Computed values

AgLa2O4 [I4/mmm, tetragonal] | r²SCAN | compression modulus 130 GPa
Zn7Sr2 [R-3m, rhombohedral] | r²SCAN | compression modulus 55 GPa
Ta2FeSe4 [C2/m, monoclinic] | r²SCAN | compression modulus 86 GPa
CaGa2Ge2 [P-3m1] | r²SCAN | compression modulus 58 GPa